Calculated properties

At the GGA-PBEsol level, a (0001) film of YbAl2Ge2 (about 14 Å thick, with In for the outermost Al) (remark: doubtful) shows a work function Φ of 3.88 eV.
At the r2SCAN+rVV10 level, Ga substituting for W (10-fold site) in NbWS3Te in Pmm2 (1 in 4) shows a near-Fermi-level density of states (DOS, window half-width ≈ 0.4 eV) of 0.283 states/eV per atom.